First-principles data

In2Ga2SbP3 (R3m) by PBE (remark: doubtful: the cell and its end members may not have kept one structure) → enthalpy of mixing ΔH$_{mix}$ from the R3m end members InGaP$_2$ and InGaSb$_2$ 21.17 meV/atom